compound, system, functional, remark, result
a-SiO2 with a free-OH surface coverage of 1.4 groups/nm², "etch step (*O)SiF3 + HF(g) + H2O(g) → *OH + H2O(g) + SiF4(g) (HF breaking the last Si-O back bond, with H2O as the proton's relay; once the site has reacted with 2 HF), at the silicon atom originally bound to fluorine at 1.56, 1.57 and 1.58 Å and to oxygen at 1.59 Å, with the 1.59 Å bond being cleaved, 1.45 nm² slab model", HSE06-D3(BJ)//r2SCAN+rVV10, "not checked against measurements; one patch of a glass that a learned potential made; one site of one small amorphous model; the surface is metastable, as it has a lower form", ΔE_ads of the co-adsorbed reactant pair (negative if favorable) -1.90 eV
"fluorinated rutile GeO2(110), with 5.6 terminal F and 5.6 bridging F per nm²", "etch step *GeF2 + *O + HF(g) + HF(g) → *GeF2-F + *O-H + HF(g) (HF splitting its H-F bond over GeF2 and O, with a second HF as the proton's relay), at a site with one Ge that starts bonded to O at 1.84, O at 1.84, O at 1.86, O at 1.86, F at 1.92 and F at 1.92 Å, 1.07 nm² cell", r2SCAN+rVV10, not checked against measurements; sensitive to the slab's thickness, ΔE_ads of the co-adsorbed reactant pair (negative if favorable) -0.75 eV
dimerized Si0.5Ge0.5(100)-(2×1) with all dimer atoms singly capped by hydrogen, "etch step (*Si)2(*SiH)Ge(OH) + H2O(g) + H2O(g) → (*Si)2Ge(OH)2 + *SiH2 + H2O(g) (H2O breaking the Ge-Si dimer bond, with a second H2O as the proton's relay), cleavage of the 2.46 Å bond of the Ge initially coordinated by O at 1.81 Å and Si at 2.40, 2.41 and 2.46 Å, cell area 1.22 nm²", HSE06-D3(BJ)//r2SCAN+rVV10 with a ωB97M-V cluster correction, not checked against measurements; one random arrangement of the alloy, "ΔE_ads of the co-adsorbed reactant pair (negative if favorable) -0.91 eV; relative energy of the separated products (separated reactants = 0) -0.38 eV; reaction energy ΔE_r (free reactants to adsorbed products, desorption excluded) -0.67 eV; desorption energy of the gas-phase product 0.29 eV"
"AlN(0001) (top-layer Al sites: 75% Al-OH, 25% Al-H2O)", "etch step *Al + *OH + HCl(g) + H2O(g) → *Al-Cl + H2O(g) + H2O(g) (HCl turning OH into H2O, with H2O as the proton's relay), simulation box with 1.00 nm² in-plane area", HSE06-D3(BJ)//r2SCAN+rVV10, "not checked against measurements; the polar slab has an unscreened field; the surface is metastable, as it has a lower form", ΔE_ads of the co-adsorbed reactant pair (negative if favorable) -0.98 eV
"amorphous Si2N2O with 1.7 NH2, 3.4 OH and 3.4 NH per nm²", "etch step (*N)(*O)2Si(NH2) + HF(g) + H2O(g) → (*N)(*O)SiF(NH2) + *OH + H2O(g) (HF breaking the Si-O back bond, with H2O as the proton's relay), at the Si that starts bonded to O at 1.63, O at 1.64, N at 1.71 and N at 1.72 Å, whose 1.63 Å bond breaks, 1.18 nm² cell", rev-vdW-DF2//r2SCAN+rVV10, "not checked against measurements; one patch of a glass that a learned potential made; one site of one small amorphous model; the surface is metastable, as it has a lower form", "ΔE_ads of the co-adsorbed reactant pair (negative if favorable) -1.61 eV; reaction energy E_rxn (separated reactants to separated products, best of the sites sampled) -0.49 eV"
a-Si3N4 with 4.3 NH2/nm² and 4.3 NH/nm², "etch step (*N)2(*NH)Si(NH2) + HF(g) + H2O(g) → (*N)2(*NH)SiF + H2O(g) + NH3(g) (HF replacing NH2, with H2O as the proton's relay), surface Si with pre-reaction bonds to N of 1.71, 1.71, 1.81 and 1.85 Å, of which the 1.71 Å one breaks, lateral cell area 1.16 nm²", HSE06-D3(BJ)//r2SCAN+rVV10, "not checked against measurements; one patch of a glass that a learned potential made; one site of one small amorphous model; the surface is metastable, as it has a lower form", ΔE_ads of the co-adsorbed reactant pair (negative if favorable) -1.69 eV
(0001) surface of GaN with three quarters of the topmost gallium atoms capped by NH2 and the remainder by NH3, "etch step *Ga + *NH2 + HCl(g) + H2O(g) → *Ga-Cl + H2O(g) + NH3(g) (HCl turning NH2 into NH3, with H2O as the proton's relay), periodic surface cell, 1.05 nm² in area", RPBE//r2SCAN+rVV10, not checked against measurements; the polar slab has an unscreened field, "pre-reaction coadsorption energy of both molecules, negative when bound -0.25 eV; ΔE_r from isolated reactants to desorbed products -1.27 eV; energy of the adsorbed products relative to the separated reactants, before desorption -1.27 eV; desorption energy (E_des) of both product molecules 0.00 eV"
"Ge(100)-(2×1), with one H on each dimer atom", "etch step (*Ge)2(*GeH)Ge(OH) + H2O(g) + H2O(g) → (*Ge)2Ge(OH)2 + *GeH2 + H2O(g) (H2O breaking the Ge-Ge dimer bond, with a second H2O as the proton's relay), 1.28 nm² cell", HSE06-D3(BJ)//r2SCAN+rVV10, not checked against measurements, "ΔE_ads of the co-adsorbed reactant pair (negative if favorable) -0.89 eV; relative energy of the separated products (separated reactants = 0) -0.17 eV; reaction energy ΔE_r (free reactants to adsorbed products, desorption excluded) -0.49 eV; desorption energy of the gas-phase product 0.32 eV"
(0001) face of 4H-SiC with one hydrogen atom bonded to every surface silicon atom, "etch step (*C)Si(OH)3 + H2O(g) + H2O(g) → *CH + H2O(g) + Si(OH)4(g) (H2O breaking the last Si-C back bond, with a second H2O as the proton's relay; once the site has reacted with 2 H2O), simulation box with 0.98 nm² in-plane area", r2SCAN+rVV10, not checked against measurements; on the hexagonally stacked one of this polytype's two terraces, ΔE_ads of the co-adsorbed reactant pair (negative if favorable) -1.17 eV
β-Ga2O3(010) fluorinated to 2.9 terminal F and 8.7 bridging F per nm², "etch step *GaF3 + *O + HF(g) + H2O(g) → *GaF3-F + *O-H + H2O(g) (HF splitting its H-F bond over GaF3 and O, with H2O as the proton's relay), simulation box with 1.37 nm² in-plane area", HSE06-D3(BJ)//r2SCAN+rVV10, "not checked against measurements; the surface is metastable, as it has a lower form", ΔE_ads of the co-adsorbed reactant pair (negative if favorable) -2.43 eV; relative energy of the separated products (separated reactants = 0) -0.79 eV
hydroxylated bixbyite In2O3(111) (3.4 bridging OH nm⁻²), "etch step *In + *OH + HF(g) + NH3(g) → *In-F + H2O(g) + NH3(g) (HF turning OH into H2O, with NH3 as the proton's relay), simulation box with 1.78 nm² in-plane area", RPBE//r2SCAN+rVV10, not checked against measurements, "ΔE_ads of the co-adsorbed reactant pair (negative if favorable) -1.09 eV; relative energy of the separated products (separated reactants = 0) 0.11 eV; reaction energy E_rxn (separated reactants to separated products, best of the sites sampled) -0.48 eV; reaction energy ΔE_r (free reactants to adsorbed products, desorption excluded) -0.86 eV"